1. wurtzite Al0.67Sc0.33N doped with Ge (18.8% of cation sites), charge-compensated by cation vacancies (6.25% of cation sites), σ = 0, monodomain, single SQS configuration, Al20Sc16Ge9N48: r²SCAN+rVV10 (remark: not checked against measurements) elastic stiffness C11 268 GPa, elastic stiffness C12 132 GPa, elastic stiffness C13 111 GPa, elastic stiffness C33 196 GPa, elastic stiffness C44 93 GPa
2. Gd–Ce co-doped polar o-phase HfO2 (Pca2_1) with Gd on 6.25% and Ce on 3.12% of cation sites, compensated by vacancies on 1.56% of O sites, stress-free, one Hf29Gd2CeO63 SQS, monodomain, 1 = long axis, 3 = polarization direction with fluorite as the nonpolar reference: GGA-PBEsol (remark: not checked against measurements) elastic stiffness C11 361 GPa, elastic stiffness C22 374 GPa, elastic stiffness C33 372 GPa, elastic stiffness C23 127 GPa, elastic stiffness C13 120 GPa, elastic stiffness C12 146 GPa
3. polar orthorhombic (Pca21) ZrO2 with Y on 12.5% of the cation sites and Nb on 12.5% of the cation sites, stress-free, one quasi-random Zr24Y4Nb4O64 cell, single domain, axis 1 the long one and 3 along the polarization as counted from fluorite: GGA-PBEsol (remark: not checked against measurements) elastic stiffness C11 319 GPa, elastic stiffness C22 353 GPa, elastic stiffness C33 339 GPa, elastic stiffness C23 117 GPa, elastic stiffness C13 96 GPa, elastic stiffness C12 125 GPa
4. polar orthorhombic (Pca21) HfO2 with Sr on 3.12% of the cation sites and compensating vacancies on 1.56% of the O sites, (001) film at -2% biaxial strain, one quasi-random Hf31SrO63 cell, single domain, axis 1 the long one and 3 along the polarization as counted from fluorite: r²SCAN (remark: not checked against measurements) elastic stiffness C11 443 GPa, elastic stiffness C22 396 GPa, elastic stiffness C33 418 GPa, elastic stiffness C23 145 GPa, elastic stiffness C13 137 GPa, elastic stiffness C12 189 GPa